* hexagonal KICl<sub>2</sub> (P6<sub>3</sub>/mmc, no. 194): PET-OMAD-S (machine-learned potential) elastic modulus C<sub>11</sub> 9.79 GPa, elastic modulus C<sub>12</sub> 12.87 GPa, elastic modulus C<sub>13</sub> 8.50 GPa, elastic modulus C<sub>33</sub> 25.31 GPa, elastic modulus C<sub>44</sub> -3.73 GPa
* trigonal CaHgZnS<sub>3</sub> (P3m1, no. 156): DFT-PBEsol (remark: doubtful: the cell is unstable against strain in DFT) elastic modulus C<sub>11</sub> 72.73 GPa, elastic modulus C<sub>12</sub> 46.19 GPa, elastic modulus C<sub>13</sub> 39.43 GPa, elastic modulus C<sub>33</sub> 96.38 GPa, elastic modulus C<sub>44</sub> -6.44 GPa
* ZrTiW2Si2 (P4mm): DFT-PBEsol (remark: doubtful: the cell is unstable against strain in DFT) elastic modulus C<sub>11</sub> 203.2 GPa, elastic modulus C<sub>12</sub> 270.8 GPa, elastic modulus C<sub>13</sub> 101.0 GPa, elastic modulus C<sub>33</sub> 383.1 GPa, elastic modulus C<sub>44</sub> 69.94 GPa
* rhombohedral V<sub>2</sub>C (R-3m, no. 166): PET-OMAD-S (machine-learned potential) (remark: doubtful: the cell is unstable against strain in DFT) elastic modulus C<sub>11</sub> 399.5 GPa, elastic modulus C<sub>12</sub> 99.77 GPa, elastic modulus C<sub>13</sub> 155.8 GPa, elastic modulus C<sub>33</sub> 309.6 GPa, elastic modulus C<sub>44</sub> -30.05 GPa
* tetragonal VPdNi<sub>2</sub>Ge<sub>2</sub> (P4mm, no. 99): SevenNet-0 (machine-learned potential) elastic modulus C<sub>11</sub> 150.4 GPa, elastic modulus C<sub>12</sub> 134.0 GPa, elastic modulus C<sub>13</sub> 110.6 GPa, elastic modulus C<sub>33</sub> 192.1 GPa, elastic modulus C<sub>44</sub> -16.60 GPa
* tetragonal RbNa<sub>2</sub>CuO<sub>2</sub> (I4/mmm, no. 139): SevenNet-l3i5 (machine-learned potential) elastic modulus C<sub>11</sub> 57.98 GPa, elastic modulus C<sub>12</sub> 19.95 GPa, elastic modulus C<sub>13</sub> 27.81 GPa, elastic modulus C<sub>33</sub> 32.72 GPa, elastic modulus C<sub>44</sub> -1.34 GPa
* cubic ZrWV<sub>2</sub> (Fm-3m, no. 225): MACE-MPA-0 (machine-learned potential) elastic modulus C<sub>11</sub> 263.6 GPa, elastic modulus C<sub>12</sub> 127.4 GPa, elastic modulus C<sub>44</sub> -0.58 GPa
* rhombohedral HfCdNAs (R-3m, no. 166): PET-OMat-S (machine-learned potential) elastic modulus C<sub>11</sub> 139.6 GPa, elastic modulus C<sub>12</sub> 102.7 GPa, elastic modulus C<sub>13</sub> 58.78 GPa, elastic modulus C<sub>33</sub> 135.8 GPa, elastic modulus C<sub>44</sub> -138.1 GPa